Simulation summary

Cu1 Ni1 Rh6 [C2/m] was studied in r²SCAN+rVV10, where its calculated bandgap energy equals 0.0 eV.

Within HSE06 hybrid DFT, C1 Ga2 Mn2 Y2 [C2/m] is found to have a calculated bandgap energy of 0.0 eV.

Within r2SCAN meta-GGA, C4 Nb2 Ta1 Ti1 [P2/m] is found to have a mean atomic volume of 11 Å3/atom.

Within r2SCAN meta-GGA, ordered In$_{0.75}$Ga$_{0.25}$Sb [I-42m] is found to have a mean atomic volume of 34 Å3/atom.

Fe1 Pd7 [Fm-3m] (biaxial ε$_{∥}$ = +2.25%, (110) plane) was studied in DFT-LDA, where its magnetization M equals 0.6 Bohr magnetons per atom.

Within HSE06 hybrid DFT, S7 Se1 Sn3 Ti1 [R3m] (uniaxial strain ∥ [0001]: +1%) is found to have a calculated bandgap energy of 1.3 eV.

Mn5In2Al [I4/mmm] was studied in PBEsol+DMFT, where its largest paramagnetic-state d-shell local moment at long times equals 2.560 μB and its largest unscreened (instantaneous) d-shell local moment equals 2.999 μB.

Within HSE06+D3(BJ), C$_{18}$H$_{10}$Cl$_{2}$As$_{2}$O$_{4}$ [P2$_{1}$/c] is found to have a formation energy of -0.1 eV per atom.

Within HSE06 hybrid DFT, Co1 Ir2 Sc1 [P4/mmm] is found to have a magnetization M of 0.6 Bohr magnetons per atom.

Within r2SCAN meta-GGA, As2 Pb1 Pd7 [I4/mmm] is found to have a reflectance R at λ = 589 nm of 58.74 %, a real part of the complex refractive index at 589 nm of 2.416, an extinction coefficient k at 589 nm of 3.428, a real part of the complex refractive index at 193 nm of 1.533 and an extinction coefficient k at 193 nm of 1.517.

ordered Ba$_{0.5}$Ca$_{0.5}$Zr$_{0.5}$Ti$_{0.5}$O$_{3}$ [P4mm] (in the BaPbZrTiO$_{6}$ lattice) was studied in AM05, where its calculated bandgap energy equals 1.5 eV.

Within HSE06 hybrid DFT, Fe1 Sb1 Te1 [P2$_{1}$/c] is found to have a formation energy of 0.2 eV per atom.

ordered Zn$_{0.5}$Mg$_{0.5}$S$_{0.25}$Se$_{0.75}$ [P3m1] was studied in r2SCAN meta-GGA, where its formation energy equals -1.2 eV per atom.

Within optPBE-vdW, Hg2MgSTe2 [I-4m2] is found to have a C44 of 13.06 GPa, a VRH Poisson's ratio of 0.369, a polycrystalline P-wave velocity of 2.940 km/s, a transverse elastic wave velocity in the polycrystal of 1.339 km/s and an elastic-constant Debye temperature T$_{D}$ of 140.2 K.

Within PBEsol+SOC, C1 Na1 O5 Pu1 [P6$_{3}$/mmc] (remark: doubtful) is found to have a hole eff. mass (directional harmonic avg.) of 7.867 m₀.

VPdAu [Pmmm] (-2% uniaxial strain along [001]) was studied in PET-OMat-S (machine-learned potential), where its mean atomic volume equals 15 Å3/atom.